DFT results

Task: estimate the r²SCAN result for a Zn atom (with a share of the trapped electrons; neighbours O at 1.98, 2.01 and 2.08 Å; nearest metal In at 2.71 Å; 1.56 Å from the defect) at an O vacancy (charge 0; the missing O was bonded to 3 In and 1 Zn; nearest metals Zn at 1.6 Å, In at 2.0 Å, In at 2.3 Å, In at 2.5 Å and Zn at 3.0 Å) in amorphous-phase InGaZnO₄ (remark: such values missed their lab check; a learned potential made the glass).
Answer: quadrupole coupling C_Q of ⁶⁷Zn -13.0 MHz and field-gradient asymmetry η 0.67